Computed values

Q: What does RPBE ΔSCF on r²SCAN+rVV10 geometries give for a surface Ta atom (bonded to 5 N, and to N of the adsorbate; 0.5 Å below the adsorbate-free surface's top heavy atom) beside reacted SiMe3(NHSiMe3) (split into C3H10NSi (on Ta) and C3H9Si (on Ta)) on adsorbate-free cubic-phase TaN(100) with structural distortion (surface coverage 0.65 nm⁻²) (remark: its lab check passed, but had no case like this; the thin slab distorts; the surface is metastable, as it has a lower form; the slab is probably too thin, so it may be 0.4 eV off; its calibration, in a metal, may not carry over; other products may be lower)?
A: The Ta 4f7/2 binding energy (referenced to the Fermi level, calibrated to one measured line) is 23.93 eV.